First-principles data

rock-salt magnesia, Ga(Mg)-V(O), lowest-energy configuration for each charge state by DFT-r2SCAN (remark: not checked against measurements) => lowest of the three principal elastic dipole components, charge -1, Fermi level pinned to the VBM (positive = lattice dilation) 12.7 eV, elastic dipole tensor, middle principal component, q = -1, E_F at VBM, positive if the defect expands the lattice 15.6 eV, maximum eigenvalue of the elastic dipole tensor P_ij for q = -1 and E_F = E_VBM (positive = expansive) 15.6 eV
Si2N2O (Cmc21), Bi on Si's site, charge 0, spin 1/2, about C1 symmetry, nucleus: Si with 1 O at 1.63 Å and 3 N at 1.72 to 1.73 Å, 1.63 Å from the atom with the most spin by DD-PBE0 on HSE06 geometries (remark: the isotropic part lacks core polarization) => isotropic ²⁹Si hyperfine parameter A_iso 16.2 MHz, anisotropic ²⁹Si hyperfine constant b (A∥ = a + 2b) -0.95 MHz
hexagonal wurtzite CdS (P6₃mc) containing 5.5×10²⁰ Cl per cm³ on S sites, 2.78% of them, without spin-orbit coupling, r2SCAN+rVV10 cell size and shape kept as before doping, periodically spaced neutral dopants by HSE06 on r²SCAN geometries (remark: this method missed its lab check) => Moss–Burstein shift from rigid-band filling of the pure host to the same electron concentration 1.106 eV, m*_opt (undoped host, rigid bands, same electron concentration) 0.358 mₑ, unscreened plasma frequency ħω_p (rigid-band model of the undoped host, same electron density) 1.46 eV
stibnite antimony sulfide, point defect Pd(Sb), Wyckoff 4c, CN = 5 (S), d_avg = 2.70 Å by r²SCAN+rVV10 with HSE06 band edges (remark: such peaks were too low in GaN) => PL band maximum ħω_max for radiative capture of a VBM hole in charge state -3 0.52 eV
a-In-Zn-O (cation ratio In:Zn = 1:3), O atom (bonded to 1 In and 2 Zn; 3.27 Å from the defect) at an O vacancy holding one H (charge +1; as H on metal; the missing O was bonded to 4 Zn; nearest metals Zn at 1.9 Å, Zn at 2.0 Å, Zn at 2.1 Å, Zn at 2.7 Å and Zn at 3.4 Å) by DFT-r2SCAN (remark: such values missed their lab check; a learned potential made the glass) => C_Q (e²qQ/h) of ¹⁷O 3.64 MHz, quadrupole asymmetry parameter η 0.56
one adsorbed chromium atom at a step with a triangular microfacet (B type) on the (111) surface of copper by RPBE => total-energy difference, adatom at the base of the step minus adatom on the terrace -0.557 eV
reaction NH* + O* → OH* + N* on Al/Cu-terminated θ-CuAl2(101) by r²SCAN+rVV10//rev-vdW-DF2 (remark: the same calculation in rev-vdW-DF2 missed its lab check) => E_act vs. separately adsorbed reactants 1.45 eV
a-In-Zn-O (cation ratio In:Zn = 1:2), O atom (bonded to 2 In and 2 Zn; 3.69 Å from the defect) at an O vacancy holding one H (charge -1; as H on metal; the missing O was bonded to 2 In and 2 Zn; nearest metals Zn at 1.9 Å, In at 2.1 Å, In at 2.3 Å, Zn at 2.7 Å and Zn at 3.2 Å) by LAK on r²SCAN geometries (remark: such values missed their lab check; a learned potential made the glass; it may ionize in a larger cell; metals trap two of the electrons, and in HSE06 such forms are almost never as stable as charge +1) => C_Q (e²qQ/h) of ¹⁷O 1.17 MHz
V at the Cu/TiN coincidence phase boundary with (111) planes facing each other and Ti-terminated TiN, solute occupying an Cu site 1.1 Å from the interface plane, one per 0.66 nm², surface cells matched 4:3, rotated by 30°, TiN strained -2.4% and -2.4% by DFT-r2SCAN (remark: not checked against measurements; an idealized interface, with no sites tried inside the TiN) => energy of the segregated solute minus that of the solute on a substitutional site in bulk Cu -0.25 eV
tetragonal rutile stannic oxide, point defect Mn(Sn), charge 0, spin 3/2, about D2h symmetry, nucleus: Mn with 6 O at 1.94 to 1.96 Å, part of the defect and with the most spin by r²SCAN on HSE06 geometries (remark: not checked against measurements) => ⁵⁵Mn quadrupole coupling constant C_Q -7.61 MHz
Al atom inserted into amorphous GeSe2, q = +1, midgap Fermi level, mean over the most stable site in each supercell by PBEsol on r²SCAN geometries (remark: not checked against measurements; a learned potential made the glass; the guest binds to a flaw of the glass in some cells) => incorporation energy with respect to bulk Al -1.64 eV, solution energy relative to a free Al atom -5.45 eV
NO adsorbed on Si(111), with one Cl on each top Si atom, coverage 0.87 per nm², intact by r²SCAN+rVV10 (remark: the gap nearly closes, so it's sensitive to the cell and method; at best metastable, as a reacted form is lower in r2SCAN+rVV10) => slab deformation energy 0.00 eV, E_def(adsorbate) 0.00 eV, E_int between the deformed adsorbate and surface -0.11 eV, E_c^nl contribution to E_ads -0.07 eV, ZPE change on adsorption 0.01 eV, maximum harmonic frequency of the adsorbate 1930 cm⁻¹
clean (001)-oriented monoclinic HfO2 surface, Cl atom (bonded to Ti, and to 2 Hf of the surface) of intact adsorbed TiCl4, areal coverage of 0.95 per square nanometer by r²SCAN ΔSCF on r²SCAN+rVV10 geometries (remark: its lab check passed, but had no case like this; the surface is metastable, as it has a lower form; at best metastable, as a reacted form is lower) => binding energy E_b of the chlorine 2p3/2 level with respect to the vacuum level of the surface without adsorbates (calibrated to one measured line) 204.92 eV
a-Ga-Zn-O (cation ratio Ga:Zn = 1:2), O atom (bonded to 1 Ga and 2 Zn at 1.81 to 1.93 Å) (the lower in coupling of 2 such), quenched sample no. 7, free of defects by DFT-r2SCAN (remark: such values missed their lab check; a learned potential made the glass) => C_Q (e²qQ/h) of ¹⁷O 3.67 MHz, quadrupole asymmetry parameter η 0.35
bare cubic TaN(100), distorted, Cl atom (bonded to Ta of the surface; one of 3 alike) of reacted PCl3 (split into P (on N and Ta) and 3 × Cl (on Ta)), coverage 0.65 per nm² by r²SCAN ΔSCF on r²SCAN+rVV10 geometries (remark: not checked against measurements; the thin slab distorts; the surface is metastable, as it has a lower form; the slab is probably too thin, so it may be 0.4 eV off; other products may be lower) => ΔBE(Cl 2p3/2) vs. Cl bonded to P in PCl3(g) (adsorbate-free surface work function Φ added) -4.93 eV, Cl 2p3/2 BE shift, initial-state part (adsorbate-free surface WF added, reference: Cl bonded to P in gas-phase PCl3) -2.63 eV, Cl 2p3/2 BE shift due to final-state effects, referenced to Cl bound to P in PCl3 vapor (WF of the adsorbate-free surface added to the BE) -2.30 eV
cubic boron nitride, point defect Cr(i), neutral charge state by PBEsol (partly with r²SCAN force constants) + T-matrix and Boltzmann transport (remark: the same calculation in r2SCAN missed its lab check; may not be converged in the phonon mesh; from a small supercell, whose images affect the defect strongly; rough, as a distortion around the defect is nearly unstable) => critical defect concentration for a 10% drop in κ_L at 300 K 1.5e+18 per cm³, critical defect concentration for a 50% drop in κ_L at 300 K 1.9e+19 per cm³
MgZnSe2 (P-4m2), Cr on Zn's site, an ordered alloy by DFT-HSE06 (remark: this method missed its lab check) => most positive thermodynamically stable charge state 1 e, lowest stable defect charge state -1 e
amorphous In-Ga-Zn oxide (In:Ga:Zn = 3:2:1), Zn atom (bonded to 5 O at 2.00 to 2.12 Å), defect-free, quenched sample 4 by DFT-r2SCAN (remark: such values missed their lab check; a learned potential made the glass; the sign means little, as η is near 1) => ⁶⁷Zn quadrupole coupling constant (C_Q) 14.0 MHz, quadrupole asymmetry parameter η 0.92
cubic indium(III) oxide, point defect Te(O), total magnetic moment 1 μB for q = +1 and 0 μB for q = 0 by DFT-HSE06 (remark: one charge is never the lowest (negative U)) => (+/0) CTL above the VBM 2.07 eV, (+/0) CTL below the CBM 0.54 eV
interstitial F near the interface of amorphous Al2O3 on amorphous InGaZn4O7, 0.3 Å into the amorphous Al2O3 from interface 1, bonded to 2 Al at charge +3, bonded to 1 Al + 1 Zn at charge -1 by TASK (remark: one site in one model; one charge is only metastable; the glass itself may hold the carrier; includes a wider rearrangement of the stack; involves a charge at which the stack's own anions bond to each other; the defect moves or rebonds away from this site; not converged with the cell's size; its depth differs with its charge; the same calculation in HSE06 missed its lab check) => +3/0 CTL referenced to the VBM of amorphous InGaZn4O7 -0.19 eV, +3/-1 CTL referenced to the VBM of amorphous InGaZn4O7 -0.14 eV
layered hexagonal (held flat) AlN with Mg on 25% of the cation sites and Zr on 25% of the cation sites, with the dopants confined to every second basal plane, relaxed lattice, Al24Mg12Zr12N48 simulation cell by r²SCAN+rVV10 (remark: not checked against measurements) => a-axis lattice parameter 3.497 Å, cell length c 4.387 Å
monoclinic HfO2(001) on amorphous SiO2, O atom (bonded to 1 Si at 1.62 Å and 2 Hf at 2.08 to 2.52 Å; 2.8 Å from the defect's centre; 0.2 Å into the monoclinic HfO2 from the interface) at an O vacancy (charge -1; spin moment 1 μB; 0.6 Å into the amorphous SiO2 from the interface) in a stack by PBEsol ΔSCF on HSE06 geometries (remark: atoms' shifts narrowly missed their lab check; one small model of the interface; the mean of any spin-split line) => O 1s binding energy shift with respect to the average peak position within the monoclinic HfO2 without the defect 0.00 eV
4H-SiC(000-1):H (1 ML H on the top C layer) after substitution of 3.1 H nm⁻² by Br, in-plane supercell area: 0.98 nm2 by r²SCAN+rVV10 (remark: from a provisional projection; on the hexagonally stacked one of this polytype's two terraces) => mean ICOHP in the starting surface of the carbon–silicon back bonds that remain intact, surface C subsequently bonded to 1 added Br -7.27 eV, avg. ICOHP (C–Si back bonds, intact), after modification, surface C bound to 1 added Br -7.24 eV
amorphous SiOₓ with x = 1.75 (modelled as Si40O70), reaction Si-Si + HBr → Si-Br + H-Si of one molecule with one Si-Si bond, at one 2.3 Å bond picked for a low product, with the attacked Si bonded to 3 O and 1 Si, and the leaving Si to 3 O and 1 Si at angles of 110°, 110° and 111° to the bond by transition-state theory on r²SCAN+rVV10 (remark: not checked against measurements; the glass is a bond-switching model; other bonds change too; no tunnelling or back reaction) => log10 of the pre-exponential factor in s⁻¹ at 25 °C, including the zero-point contribution 13.6, log₁₀ of the elementary-step rate constant in s⁻¹ once the molecule has reached the bond, at 400 °C 4.2, log10 per-bond rate (s⁻¹, equilibrated with 1 bar of gas, 400 °C) -12.4, log10 of the pre-exponential factor in s⁻¹ at 400 °C, including the zero-point contribution 13.1, log₁₀ of the elementary-step rate constant in s⁻¹ once the molecule has reached the bond, at 900 °C 7.8, log10 per-bond rate (s⁻¹, equilibrated with 1 bar of gas, 900 °C) -4.8
the aqueous oxidation of the Ge-H bond of GeH2(GeH3)-H (a cluster model of germanium) by H2SO5, 3 further explicit waters, etchant at 1 mol/L, its parts already together, one-step oxidation by ωB97M-V/C-PCM//B3LYP-D4 (remark: this method missed its lab check; probably too high, as this functional overestimates saddles with a long O-O bond) => ΔG‡ relative to separated reactants for Ge-O bond formation, H-O bond formation, Ge-H bond breaking, O-O bond breaking and H transfer, 25 °C 154.4 kJ mol⁻¹
one adsorbed titanium atom at a step with a triangular microfacet (B type) on the (111) surface of aluminum by r²SCAN+rVV10 (remark: this method missed its lab check on metal adatoms; the adatom is metastable, as it's lower once it enters or rearranges the surface; functionals disagree on its spin) => E_ads at the step foot (vs. free atom, negative = bound) -3.935 eV
TiN(001)/m-ZrO2(010)/TiN(001) (+5.5 O/nm²), O atom (bonded to 1 Mg at 2.06 Å and 3 Zr at 2.10 to 2.30 Å; bonded to the added Mg; 4.4 Å into the monoclinic ZrO2(010) from the electrode's outer plane) at Mg on Zr's site (3.2 Å into the monoclinic ZrO2(010) from the electrode's outer plane) in a stack by DFT-r2SCAN (remark: one small model of the interface; includes a wider rearrangement of the stack) => topological (Bader) charge of O in the ground state -1.40 e, electron accumulation on the atom upon its core ionization, counted over bands within approx. 1 eV of the Fermi level 0.00
LiF(100), ligand transfer F* + Hacac → acac* + HF, which hands acac to a top Li atom (originally bonded to 5 F), in-plane supercell area: 1.18 nm2 by ωB97M-V//r²SCAN+rVV10 (remark: not checked against measurements) => E_ads of the reactant prior to reaction (more negative = stronger binding) -0.65 eV
amorphous multicomponent oxide with In, Ga and Zn cations in a mole ratio of 2:1:3, O atom (bonded to 2 In, 1 Ga and 1 Zn; 3.87 Å from the defect) at an O vacancy holding one H (charge -1; as H on metal; the missing O was bonded to 1 In, 1 Ga and 1 Zn; nearest metals Zn at 1.7 Å, Ga at 1.7 Å, In at 2.3 Å, In at 2.8 Å and Zn at 3.2 Å) by DFT-r2SCAN (remark: such values missed their lab check; a learned potential made the glass; it may ionize in a larger cell; metals trap two of the electrons, and in HSE06 such forms are almost never as stable as charge +1; the sign means little, as η is near 1) => C_Q (e²qQ/h) of ¹⁷O -3.88 MHz, quadrupole asymmetry parameter η 0.94
polar Pca2₁ Hf0.5Zr0.5O2 with cation-site fractions of 3.12% Ge and 3.12% Ce, zero external stress, random alloy modelled by one Hf15Zr15GeCeO64 SQS by DFT-PBEsol (remark: not checked against measurements) => a-axis lattice parameter 5.258 Å, lattice parameter b 5.038 Å, cell length c 5.065 Å
alpha-gallium(III) nitride, B(Ga)-Ca(Ga), charge 0, spin 1/2, about Cs symmetry, nucleus: Ca with 4 N at 2.22 to 2.29 Å, part of the defect, 3.14 Å from the atom with the most spin by DFT-HSE06 (remark: the isotropic part lacks core polarization) => ⁴³Ca Fermi contact coupling 0.10 MHz, anisotropic ⁴³Ca hyperfine constant b (A∥ = a + 2b) -0.20 MHz
product complex of PtF6 + (CH3)3CNH2 → Pt((CH3)3CNH)F5 + HF (gas-phase protolysis), triplet spin state by ωB97M-V//ωB97X-D3(BJ) (remark: not checked against measurements; strong spin-orbit coupling is left out) => enthalpy at 298 K with respect to the infinitely separated reactants -308.5 kJ mol⁻¹